At the transition-state theory on rev-vdW-DF2//r²SCAN+rVV10 level, the etch step (*NH)2(*O)SiF + CH3F(g) → (*NH)(*O)SiF2 + *NH(CH3) (CH3F breaking the Si-N back bond; NH in place of two of the site's O neighbours) on α-cristobalite SiO$_2$(101) with 4.9 Q3 silanols per nm² (1.63 nm² slab cell) (remark: r2SCAN+rVV10 missed its lab check on barriers; a lower path may exist) shows a log10 of the reaction rate per free site (s⁻¹) from the gas at 1 Torr and 25 °C of -40.7, a log10 of the reaction rate per free site (s⁻¹) from the gas at 1 Torr and 250 °C of -22.6, a log10 of the reaction rate per free site (s⁻¹) from the gas at 1 Torr and 600 °C of -12.8, a log10 of the unimolecular rate constant in s⁻¹ at 25 °C, adsorbed state to transition state of -37.5, a log10 of the unimolecular rate constant in s⁻¹ at 250 °C, adsorbed state to transition state of -16.7 and a log10 of the unimolecular rate constant in s⁻¹ at 600 °C, adsorbed state to transition state of -5.6. At the transition-state theory on HSE06-D3(BJ)//r²SCAN+rVV10 level, the reaction GeH3SiH3(g) → GeH3* + SiH3* (dissociative adsorption) at two neighbouring rebonded atoms at a step's foot (bare Si and bare Si) on otherwise H-saturated Si(001)(2×1) containing rebonded SB steps (in-plane supercell area 4.73 nm²) (remark: r2SCAN+rVV10 missed its lab check on barriers) shows a log10 of the reaction rate per free site in s⁻¹ from the gas at 1 Torr and 400 °C of 4.4, a log10 of the reaction rate per free site in s⁻¹ from the gas at 1 Torr and 600 °C of 3.7, a log10 of the reaction rate per free site in s⁻¹ from the gas at 1 Torr and 800 °C of 3.3, a log10 of the reaction rate per free site in s⁻¹ from the gas at 1 Torr and 1000 °C of 3.1, a log10 of the rate coefficient in s⁻¹ for crossing the barrier out of the adsorbed state at 400 °C of 11.0 and a log10 of the rate coefficient in s⁻¹ for crossing the barrier out of the adsorbed state at 600 °C of 11.2.